Calculated properties

crystal & space group & theory & electron effective mass [m₀] \\
\hline
Mg2SnZn2Te5 & Imm2 & DFT-r2SCAN & 0.69 \\
rhombohedral Ga$_5$InB$_2$N$_8$ & R3m & DFT (LDA) & 0.27 \\
tetragonal CuLi$_3$Cl$_4$ & I$\bar{4}$2m & DFT-HSE06 & 0.46 \\
orthorhombic SrSiO$_3$ & P2$_1$2$_1$2$_1$ & DFT-PBEsol & 0.43 \\
monoclinic InNaK$_2$I$_4$ & P2/m & mBEEF & 0.63 \\
tetragonal Zn$_2$SiO$_4$ & I$\bar{4}$2m & DFT-PBEsol & 0.35 \\
tetragonal PbLi$_2$GeSe$_4$ & I$\bar{4}$2m & DFT-r2SCAN & 0.37 \\
orthorhombic SnSi$_3$O$_8$ & Pmmm & TASK & 0.44 \\